solid Fe(C7H5Cl2)(C5H5) (C7H5Cl2 has SMILES ClC(Cl)=C[c-]1cccc1) (molecular crystal, space group P21/c, 4 formula units per primitive cell) was studied in rev-vdW-DF2 (remark: this method missed its lab check on differences between like compounds; probably too high, as the crystal has no thermal expansion or disorder), where its molar entropy of sublimation at T = 298 K and p = 1 bar equals 225 J/(mol K).
Within rev-vdW-DF2, the sublimation Ga2(C7H10F6NO2)2(Me)4(s) → Ga2(C7H10F6NO2)2(Me)4(g) (C7H10F6NO2 has SMILES COCCNCC([O-])(C(F)(F)F)C(F)(F)F) (molecular crystal, space group P21/c, 2 formula units per primitive cell, hypothetical packing copied from the In analogue) (remark: this method missed its lab check on differences between like compounds; probably too high, as the crystal has no thermal expansion or disorder; the molecule's bonds changed as the crystal relaxed, so its structure may be wrong) is found to have a molar entropy of sublimation at T = 298 K and p = 1 bar of 257 J/(mol K).